| compound | space group | case | method | result |
|---|---|---|---|---|
| LiAgTa2O6 | R3 | -1% isotropic strain within the (0001) plane | GGA-PBE | lattice parameter along the a axis 5.366 Å; c 14.10 Å; calculated density 8.115 g/cm^3; mean nearest-neighbor separation 2.006 Å; minimum first-shell coordination distance d_min of Ta 1.940 Å; longest center-to-vertex distance in the Ta coordination polyhedron 2.081 Å |
| BaNi2Cr2O8 | P1 | - | r²SCAN | maximum atom-resolved spin moment 1.630 μ_B |